{"formula": "cubic ZnTe(110)/monoclinic ScTaO4(110) heterostructure", "xc": "r²SCAN+rVV10 with HSE06 band edges", "valence band offset Ev(ZnTe) − Ev(ScTaO4) [eV]": 3.38, "conduction band offset Ec(ZnTe) − Ec(ScTaO4) [eV]": -0.377}
{"formula": "Fm-3m NaBr(110) on R32 Ga7Te10(01-12)", "xc": "r²SCAN+rVV10", "work per unit area to separate the interface into two free surfaces [J/m2]": 0.307, "shortest interfacial contact distance [Å]": 2.47, "interface dipole potential [eV]": -1.18}
{"formula": "NaCl-type LiI(110)/tetragonal SrS2(112) interface, fit 2", "xc": "r²SCAN+rVV10", "work per unit area to separate the interface into two free surfaces [J/m2]": 0.894, "shortest interfacial contact distance [Å]": 2.37, "interface dipole potential [eV]": 0.651}
{"formula": "R-3m YOF(0001) on R-3m NaInS2(10-11)", "xc": "r²SCAN+rVV10", "work per unit area to separate the interface into two free surfaces [J/m2]": 0.414, "shortest interfacial contact distance [Å]": 2.21, "interface dipole potential [eV]": 0.289}